MnAu$_7$ [#139] by MACE-MPA-0 (machine-learned potential) (remark: doubtful) => θ$_D$ from the mean sound velocity 147.8 K
Sr$_3$BeN$_2$O [#123] by DFT-PBEsol => θ$_D$ from the mean sound velocity 371.2 K